Calculated properties

| formula | space group | system | functional | remark | result |
|---|---|---|---|---|---|
| atomic O adsorbed on bare monoclinic HfO2(-111) | - | coverage 0.76 per nm² | ωB97M-V//r2SCAN+rVV10 | not checked against measurements | adsorbate binding energy Eb (more negative = stronger binding) -2.55 eV; binding energy relative to ½ O2 (negative = more stable than ½ O2) 0.12 eV |
| the gas-phase addition RuOF4 + CH3OH → Ru(CH3O)(OH)F4 | - | - | transition-state theory with Eckart tunneling on PW6B95-D3(BJ)//ωB97X-D3(BJ) | not checked against measurements; spin-contaminated; needs a change of spin, so may be far slower; may be far slower at low pressure | log10 of the triplet-channel high-pressure limiting rate coefficient in cm³ molecule⁻¹ s⁻¹ at 100 °C -25.6; log10 of the triplet-channel high-pressure limiting rate coefficient in cm³ molecule⁻¹ s⁻¹ at 200 °C -23.0; log10 of the triplet-channel high-pressure limiting rate coefficient in cm³ molecule⁻¹ s⁻¹ at 300 °C -21.3; log10 of the triplet-channel high-pressure limiting rate coefficient in cm³ molecule⁻¹ s⁻¹ at 400 °C -20.0 |
| gas-phase ion-pair formation e⁻ + HfCp(NH2)3 → Hf(NH2)3⁺ + Cp⁻ + e⁻ | - | - | r2SCAN-D4//ωB97X-D3(BJ) | not checked against measurements | thermochemical onset at 0 K 8.26 eV |
| interstitial H near the HfO2/Si(001) interface | - | 0.6 Å into the Si from interface 1, the upper (001) face of Si against HfO2, bonded to 1 O at charge +1, bonded to 1 Hf + 1 Si at charge -1 | HISS | one site in one model; shallow levels aren't counted; its depth differs with its charge | defect charge stable across the Si bandgap 1 e |
| PtAl2 | Fm-3m | F trapped at a vacancy of Pt | RPBE on rescaled r2SCAN geometries | not checked against measurements; a lower, broken-up form of the interstitial isn't counted | log10 of the vacancy concentration per host atom required to trap 50% of the F at 100 °C -30.4; log10 of the vacancy concentration per host atom required to trap 50% of the F at 400 °C -17.0; log10 of the vacancy concentration per host atom required to trap 50% of the F at 800 °C -10.8 |
| ScAl7N8 | Cm | W on Sc's site, an ordered alloy | r2SCAN with HSE06 band edges | spin-orbit coupling matters here, and is left out; less sure for a partly filled d or f shell; a charge may not be stable; the host's gap may be too narrow | trap level Et − Ev (0/−1) 4.99 eV; trap depth Ec − Et (0/−1) 0.36 eV; trap level Et − Ev (−1/−2) 5.04 eV; trap depth Ec − Et (−1/−2) 0.31 eV |
| BH2OC(CH3)(CHC(CH3)(O)) adsorbed on the Ru (10-15) facet | - | - | rev-vdW-DF2 | - | ΔZPE of adsorption -0.15 eV; q_Bader(ads) -0.87 e; adsorption-induced work function shift Δφ for a surface area of 1.35 nm² per adsorbate -0.22 eV; highest harmonic wavenumber of the adsorbate 3039 1/cm |
| attack of aqueous F⁻, accompanied by NH4⁺, on SiO2 (modeled by the Si(OSiH3)(OH)2-OSiH3 cluster) with rupture of the Si–O bond | - | 3 additional explicit water molecules, 1 M preassociated etchant, alternative associative pathway, not the lowest path found | ωB97M-V/SMD//B3LYP-D4 | this method missed its lab check | overall free-energy barrier ΔG‡ (25 °C, largest climb from the reactants or any earlier minimum) 69.4 kJ/mol |